First-principles data

## H-terminated Ge(110) (one H per surface Ge atom), etch step (*Ge)(*GeH)2GeF + F2(g) → (*Ge)(*GeH)GeF2 + *GeHF (F2 breaking the Ge-Ge chain bond), 1.36 nm² supercell
r2SCAN+rVV10 results
remark: this method missed its lab check on barriers; a lower path may exist; for an etchant aimed at that atom, though a free one may go elsewhere; no saddle was found
energy barrier measured from the path's initial state: 0.00 eV

## reaction 4 TiCpCl3(g) + 30 H2(g) → Ti(s) + 3 TiCl4(g) + 20 CH4(g)
CCSD(T) with measured sublimation enthalpies results
reaction enthalpy at 298 K: -15.60 eV